Within DFT-PBE, Li₂Rb₂SiS₄ (C222, orthorhombic) is found to have a theoretical energy gap of 2.99 eV. cesium barium fluoride (Cs₂BaF₄) (I-42d, tetragonal) was studied in hybrid DFT (HSE06), where its theoretical energy gap equals 8.13 eV.